Calculated properties

tetragonal TaSbO₅ (I4mm); DFT (PBE); mean atomic volume 19 Å^3/atom
CdZn3S3Se (P3m1), +1.5% biaxial strain in the (0001) plane; PET-OMat-S (machine-learned potential); frequency of the lowest Γ-point optical mode (negative values denote imaginary frequencies) 42.72 cm⁻¹